Computed values

formula & symmetry & case & functional & remark & isotropic ⁶⁹Ga hyperfine coupling a [MHz] & axial ⁶⁹Ga hyperfine coupling b (A∥ = a + 2b) [MHz] \\
\hline
wurtzite GaN & P63mc, #186 & Mn(Ga)–V(N) complex, charge -1, spin 2, about C1 symmetry, nucleus: Ga with 3 N at 1.96 to 2.00 Å, 2.82 Å from the atom with the most spin & HSE06 & may be spin-contaminated; the isotropic part lacks core polarization & -93.7 & -3.37 \\